{"formula": "O4 Si1 Sn1", "sg": "Cmmm, #65", "case": "nitrogen-on-oxygen substitution (N(O)) (4-fold site), 12.5% N", "xc": "DFT (r2SCAN)", "unit cell dimension a [Å]": 6.277, "b [Å]": 6.482, "c-axis lattice parameter [Å]": 2.968, "mean distance between the dopant and its 4 nearest neighbours [Å]": 2.064, "per-atom volume change ΔV/V0 [%]": 1.829}